Rb5Cl4I(100) surface [#12], 6.8-Å-thick slab by HSE06 => ionisation energy 5.8 eV
LiC2HO2(010) surface [#2], 9.4-Å-thick slab by PBEsol => ionisation energy 6.3 eV
Ga5P3Sb2(100) surface [#44], 8.1-Å-thick slab by MS-B86bl => ionisation energy 5.0 eV
YScAu2Ge2(11-20) surface [#156], 8.7-Å-thick slab by HSE06 => ionisation energy 4.1 eV
UNI [#129], nanosheet, 1 ML by HSE06+D3(BJ) => ionisation energy 4.9 eV
ilmenite-type zinc metastannate(0001) surface [#148], 9.4-Å-thick slab by r²SCAN => ionisation energy 7.1 eV
Al2B3P4As(11-20) surface [#160], 3.5-Å-thick slab by r²SCAN+D4 => ionisation energy 5.5 eV
YAgS2(100) surface [#12], 13.0-Å-thick slab by LDA => ionisation energy 5.3 eV
Y2Ge3N4O3, (100)-cut slab, thickness ≈ 8 Å, indices referred to the ordered cell, P substituted for the outermost N by PBEsol => ionisation energy 5.4 eV
K3BAs2(110) surface [#15], 19.0-Å-thick slab by LDA => ionisation energy 3.1 eV
Sn2PtS5Se [Cm], sheet, 1 layer by MS-B86bl (remark: doubtful) => ionisation energy 6.2 eV
CoTeI [#12], nanosheet, 3L by TM => ionisation energy 4.8 eV
Mg2GeSe4(101) surface [#121], 10.5-Å-thick slab by PBEsol => ionisation energy 6.1 eV
NdZnAsO [P4/nmm], (101) surface, 3.6 Å film by HISS (remark: doubtful: this k-mesh is coarse for a metal) => ionisation energy 4.3 eV
KLiZnTe2(110) surface [#12], 8.3-Å-thick slab by LDA => ionisation energy 4.6 eV
Bi2SSe2, neutral Se vacancy defect (Vac_Se) (3-fold site) in a sheet, 35-atom supercell by HISS (remark: doubtful) => ionisation energy 6.2 eV